a-Al₂O₃ (7.2 OH/nm²), isopropoxodimethylaluminium adsorbed on a full inhibitor layer of aniline (bound by aniline + OH* → C6H6N* + H2O; 4.5 per nm²), less one molecule per cell,, 1.11 nm² cell by optB88-vdW//r2SCAN+rVV10 (remark: not checked against measurements; one patch of a glass that a learned potential made; the slab has a lower form) → molecular adsorption energy (negative if bound) -1.13 eV
amorphous SiO₂ with a methylated surface, used as a model of SiOCH, having 2.8 Si-CH₃ and 1.4 OH per square nanometer, pentanenitrile adsorbed, 1.45 nm² cell by HSE06-D3(BJ)//r2SCAN+rVV10 (remark: not checked against measurements; one patch of a glass that a learned potential made; the slab may have a lower form) → molecular adsorption energy (negative if bound) -1.00 eV
a-Si₃N₄ surface bearing 4.3 NH₂ groups and 4.3 NH groups per nm², bis(2,4-dimethylpentadienyl)ruthenium adsorbed on a full inhibitor layer of acetylacetone (enol) (bound by Hacac + NH2* → C5H7O2* + NH3; 3.4 per nm²), less one molecule per cell,, 1.16 nm² cell by r2SCAN+rVV10 (remark: not checked against measurements; one patch of a glass that a learned potential made; the slab has a lower form) → molecular adsorption energy (negative if bound) -0.86 eV
clean (111) surface of copper, tricarbonyl(trimethylenemethane)ruthenium adsorbed on a full inhibitor layer of benzotriazole (bound by benzotriazole → C6H4N3* + ½ H2; 4.7 per nm²), 1.48 nm² cell by optB88-vdW//r2SCAN+rVV10 (remark: not checked against measurements) → molecular adsorption energy (negative if bound) -0.56 eV
a-HfO₂ (6.7 OH/nm²), MoO2Br2 adsorbed, 1.19 nm² cell by rev-vdW-DF2//r2SCAN+rVV10 (remark: not checked against measurements; one patch of a glass that a learned potential made) → molecular adsorption energy (negative if bound) -1.56 eV
clean (110) surface of tungsten, MoO2Cl2 adsorbed on a full inhibitor layer of acetylacetone (enol) (bound by Hacac → C5H7O2* + ½ H2; 2.7 per nm²), 1.48 nm² cell by optB88-vdW//r2SCAN+rVV10 (remark: not checked against measurements; it binds more strongly between the inhibitors) → molecular adsorption energy (negative if bound) -0.68 eV
clean (0001) surface of ruthenium, RuO4 adsorbed on a full inhibitor layer of methanethiol (bound by MeSH → CH3S* + ½ H2; 6.3 per nm²), 1.57 nm² cell by optB88-vdW//r2SCAN+rVV10 (remark: not checked against measurements; the adsorbed precursor is ionized, so this holds only at about one per cell) → molecular adsorption energy (negative if bound) -1.32 eV
clean TiN(100) surface, RuO4 adsorbed on a full inhibitor layer of HCOOH (bound by HCOOH → CHO2* + ½ H2; 5.6 per nm²), 1.78 nm² cell by r2SCAN+rVV10 (remark: not checked against measurements; its electronic state is in doubt; the adsorbed precursor is ionized, so this holds only at about one per cell) → molecular adsorption energy (negative if bound) -0.96 eV
clean (110) surface of molybdenum, HfCl4 adsorbed on a full inhibitor layer of acetic acid (bound by AcOH → C2H3O* + O* + ½ H2; 3.9 per nm²), 1.54 nm² cell by r2SCAN+rVV10 (remark: not checked against measurements) → molecular adsorption energy (negative if bound) -1.83 eV